DFT results

| formula | method | remark | thermochemical threshold at 0 K [eV] |
|---|---|---|---|
| gas-phase dissociative ionization e⁻ + Ti(OMe)4 → Ti(OMe)3⁺ + OCH3 + 2 e⁻ | r2SCAN-D4//ωB97X-D3(BJ) | not checked against measurements | 10.45 |